[PBEsol on rescaled r2SCAN geometries] W2N in I41/amd, no. 141, isolated 0.79 nm thick (001) slab, 12 atomic planes, both surfaces ending in W 0.14 Å above the adjacent N plane as cut (remark: not checked against measurements): formation energy per atom relative to the parent bulk crystal at 0 K = 0.424 eV/atom, excess energy per unit nominal surface area at 0 K = 2.23 J/m^2
[RPBE on rescaled r2SCAN geometries] ScAl in Pm-3m, no. 221, unsupported nanowire of diameter 1.36 nm with its axis along [110], made, wire stoichiometry Al18Sc18, 36 atoms in the 1D unit cell (remark: not checked against measurements): formation energy per atom relative to the parent bulk crystal at 0 K = 0.497 eV/atom, excess energy per unit nominal surface area at 0 K = 1.38 J/m^2
[r2SCAN] TaN in Fm-3m, no. 225, isolated 1.91 nm thick (111) slab, 15-atomic-layer slab with two Ta-terminated surfaces (remark: not checked against measurements): per-atom excess energy E_exc vs. bulk (0 K, extra atoms vs. Ta metal) = 0.174 eV/atom, nominal-area surface energy γ (0 K, excess atoms at the chemical potential of bulk Ta metal) = 2.49 J/m^2
[RPBE on rescaled r2SCAN geometries] Os2Al3 in I4/mmm, no. 139, unsupported nanowire of diameter 1.18 nm with its axis along [110], made, wire stoichiometry Al21Os14, 35 atoms in the 1D unit cell (remark: not checked against measurements; partly reconstructed from the ideal cut): formation energy per atom relative to the parent bulk crystal at 0 K = 0.642 eV/atom, excess energy per unit nominal surface area at 0 K = 2.16 J/m^2